Simulation summary

[r2SCAN+rVV10] SrSnO3 perovskite, (001) film, 0% biaxial epitaxial strain, Pnma, a_pc ≤ b_pc (remark: this method missed its lab check; r2SCAN+rVV10 missed a lab check of how strain shifts anatase's soft mode): polar soft-mode frequency ω_SM along a = 151 cm-1, soft TO mode frequency for E ∥ b = 149 cm-1, soft-mode wavenumber along c = 151 cm-1, relative contribution of the soft mode to the lattice dielectric constant along a = 0.13, relative weight of the soft mode in the phonon part of the permittivity (E ∥ b) = 0.30, soft-mode share of the c-axis lattice permittivity = 0.17
[optB88-vdW//rev-vdW-DF2] an adlayer of SiH3 on Ni-terminated δ-Ni2Si(100) (axes b < a < c), 1.05 nm² cell (remark: not checked against measurements): mean formation energy per adsorbate at 1.0 per nm², against SiH4(g) and H2(g) = -1.64 eV, mean formation energy per adsorbate at 1.9 per nm², against SiH4(g) and H2(g) = -1.65 eV, mean formation energy per adsorbate at 2.9 per nm², against SiH4(g) and H2(g) = -1.38 eV, mean formation energy per adsorbate at 3.8 per nm², against SiH4(g) and H2(g) = -1.25 eV, mean formation energy per adsorbate at 4.8 per nm², against SiH4(g) and H2(g) = -1.15 eV, mean formation energy per adsorbate at 5.7 per nm², against SiH4(g) and H2(g) = -0.96 eV
[rev-vdW-DF2] Ni(PF3)3(ads) on NiSi(111) with Ni/Si termination: net charge of the adsorbed species by Bader analysis = -0.23 e, ΔΦ (after minus before adsorption) at one adsorbate per 1.54 nm² = 0.19 eV, highest harmonic wavenumber of the adsorbate = 849 cm-1
[RPBE + transition-state theory with r2SCAN vibrations] rhodium silicide in Pnma, #62, native silicon interstitial (Si(i)) (remark: the same calculation in r2SCAN missed its lab check on diffusion in compounds): log10 D_d ∥ c (defect diffusivity in cm²/s, T = 300 °C) = -5.5
[r2SCAN+rVV10//rev-vdW-DF2] an adlayer of C2H5 on Al-terminated Al3Ta(110), 1.4 nm² cell (remark: not checked against measurements; may be far too high, as forms that rebuild the surface were set aside): mean formation energy per adsorbate at 8.6 per nm², against CH4(g) and H2(g) = 1.82 eV
[r2SCAN+rVV10] polar orthorhombic Hf0.5Zr0.5O2 (space group 29) with cation-site Al at 6.25% and compensating O vacancies on 1.56% of the O sublattice, (001) film with ε_xx = ε_yy = -3% in the film plane, one quasirandom Hf15Zr15Al2O63 supercell, monodomain, index 1 for the long axis, index 3 for the polarization direction relative to fluorite: clamped-ion piezoelectric stress constant e33 = 0.63 C m⁻², internal-strain term of e33 = -0.84 C m⁻², C33 (clamped-ion) = 479 GPa
[PBEsol on HSE06 geometries] IGZO in P2/m, #10, chromium-on-gallium substitution (Cr(Ga)), Ga and Zn ordered in rows, charge +2, spin 1/2, about Cs symmetry, nucleus: Zn with 4 O at 1.95 to 2.02 Å, 3.31 Å from the atom with the most spin, mean of 2 alike (remark: the isotropic part lacks core polarization): ⁶⁷Zn isotropic hyperfine interaction A_iso = 5.32 MHz, ⁶⁷Zn anisotropic hyperfine constant b (A∥ = a + 2b) = 0.26 MHz
[HSE06 on r2SCAN geometries] amorphous In-Ga-Zn oxide (In:Ga:Zn = 5:1:3), In atom (bonded to 4 O; to 6 O without the defect; 2.77 Å from the defect) at an O vacancy (charge +2; the missing O was bonded to 3 In and 1 Zn; nearest metals Zn at 2.1 Å, In at 2.5 Å, In at 2.8 Å, In at 2.9 Å and Zn at 3.2 Å) (remark: such values missed their lab check, which had only other elements; a learned potential made the glass; includes a lasting rearrangement of the glass): ¹¹⁵In quadrupolar coupling constant C_Q = -309 MHz
[CCSD(T)//ωB97X-D3(BJ)] gas-phase dissociative ionization e⁻ + BH(NEt2) → B(NEt2) + H⁺ + 2 e⁻ (remark: not checked against measurements): thermochemical threshold E_th(0 K) = 16.50 eV
[transition-state theory on RPBE-D3(0) on r2SCAN+rVV10 geometries] isolated HCl molecule on defect-free, free-standing hexagonal bilayer SiO2 (remark: not checked against measurements; rough, by a factor of ten or more; no tunnelling): log10 of the through-sheet barrier-crossing rate (s⁻¹ per pore, from the gas phase at 1 bar, 25 °C) = -24.8, log10 of the through-sheet barrier-crossing rate (s⁻¹ per pore, from the gas phase at 1 bar, 400 °C) = -8.2
[optB88-vdW//r2SCAN+rVV10] clean tungsten (110) surface, inhibitor layer of (dimethylamino)dimethyl(octyl)silane (bound by SiMe2(nOct)(NMe2) → SiC11H26N* + CH3*), 1.48 nm² supercell (remark: r2SCAN+rVV10 missed its lab check on layers' densities and losses; this form may be reached only by further steps): number of molecules per unit area at saturation (until sites run out or further molecules gain over 1.6 eV less than the first) = 1.3 molecules per nm²
[rev-vdW-DF2] reaction Al(Cp)* → Al* + (Cp)* on Al-terminated θ-CuAl2(001) precovered with 10.9 Al per nm², surface cell area 1.46 nm² (remark: this method puts whole depositions too far uphill; the surface itself rearranges; an adsorbed state may be short-lived): reaction energy with each species adsorbed separately = -0.13 eV
[BEEF-vdW on rescaled rev-vdW-DF2 geometries] W substituting for one Si atom at a depth of 0.4 Å in Si-terminated NbSi2(10-12) (remark: the same calculation in rev-vdW-DF2 missed its lab check on pure metals): formation energy of substitutional W on the Si site (referenced to the elemental solids) = 2.69 eV, segregation energy E_seg with respect to the same type of site at a depth of 4.1 Å (negative if this site is favoured) = 0.28 eV
[r2SCAN+rVV10] polar orthorhombic ZrO2 (space group 29) with cation-site Sc at 6.25% and compensating O vacancies on 1.56% of the O sublattice, (111)-oriented film at +1% biaxial strain, single Zr30Sc2O63 special quasirandom structure: effective CN of Sc = 6.1, mean bond length at Sc sites = 2.142 Å, effective CN of Zr = 6.6, mean bond length at Zr sites = 2.147 Å, effective CN of O = 3.4, mean bond length at O sites = 2.147 Å
[optB88-vdW on rev-vdW-DF2 geometries] bare Mo(110) substrate, ordered monolayer of the thiol C12H23F3S (R-SH → RS* + ½ H2, R = 12,12,12-trifluorododecyl), grafting density 4.09 molecules/nm², 2 per simulation cell (remark: this kind of calculation missed its lab check; such changes were mostly too negative; noisy by about 0.05 eV): work function difference (coated minus uncoated) = -0.58 eV
[optB88-vdW on rev-vdW-DF2 geometries] bare (0001) surface of α-Al2O3, ordered monolayer of the sulfonic acid C10H5F17O3S (R-SO3H → RSO3* + H*, R = 1H,1H,2H,2H-perfluorodecyl, H* on a surface anion) (remark: not checked against measurements; a small difference, which magnifies errors; at one density or more, a surface atom has sunk, which raises the work function, and another form may be as low): incremental reaction energy per added molecule (2.04 → 2.56 nm⁻², negative if exothermic) = -3.7 eV